DFT results

## gaseous AlCl3(PMe3), name: trichloro(trimethylphosphine)aluminium
ωB97X-D3(BJ) results
centre-to-ligand Al–Cl distance: 2.119 angstrom
Al–P separation: 2.377 angstrom
Cl–Al–Cl angle: 116 °
Cl–Al–P angle: 102 °